First-principles data

Sb2O3F3 [Amm2] | r2SCAN+rVV10 | total magnetic moment per atom: 0.00 Bohr magnetons per atom
Cd2ScLaLi2Sb4 [P-3m1], temperature: 300, bands: hse06 | derived from Boltzmann transport at a constant relaxation time (r2SCAN's bands fitted to HSE06's, with spin-orbit coupling), and from Boltzmann transport with scattering in proportion to the density of states (r2SCAN's bands fitted to HSE06's, with spin-orbit coupling) | S (undoped, T = 300 K, consensus of the CRTA and DOS scattering models): 9 uV/K
Mo3VN4 [P63mc] | DFT-r2SCAN | total magnetic moment per atom: 0.04 Bohr magnetons per atom
Mg2CuO3 [Immm] | r2SCAN+U | total magnetic moment per atom: 0.00 Bohr magnetons per atom
Ti2GaB [P63/mmc] | DFT-PBEsol | total magnetic moment per atom: 0.00 Bohr magnetons per atom
mercurous tungstate [Pc] | DFT-HSE06 | ΔE_f: -1.32 eV per atom; vs observed: Hg2WO4 (phase not stated): formation enthalpy = -958 kJ/mol (298 K)
tungsten disilicide [C222] | DFT-r2SCAN | mass per unit volume: 9.92 g cm⁻³ | ΔE vs. competing phases: 23 meV per atom | E_coh per atom: 6.06 eV per atom | N(E_F): 0.04 per eV per atom; vs observed: WSi2 (tetragonal, I4/mmm): density = 9.87 g/cm³ (theoretical density)
TaZr2Sr2NaN6 [C2/m] | DFT-HSE06 | atomic volume: 13.6 Å³/atom